DFT results

Task: estimate the transition-state theory on ωB97M-V//r²SCAN+rVV10 result for bis(cyclopentadienyl)ruthenium adsorbed on a full inhibitor layer of acetylacetone (enol) (bound by Hacac + NH2* → C5H7O2* + NH3; 3.4 per nm²), less one molecule per cell, on amorphous Si3N4 with 4.3 NH2 and 4.3 NH per nm² (1.16 nm² cell) (remark: not checked against measurements; one patch of a glass that a learned potential made; the slab has a lower form; with estimated vibrations).
Answer: Arrhenius Ea for molecular desorption at 250 °C 0.69 eV, log10 of the rate coefficient for molecular desorption in s⁻¹ at 150 °C 8.0, log10 of the rate coefficient for molecular desorption in s⁻¹ at 250 °C 9.6 and log10 of the rate coefficient for molecular desorption in s⁻¹ at 350 °C 10.7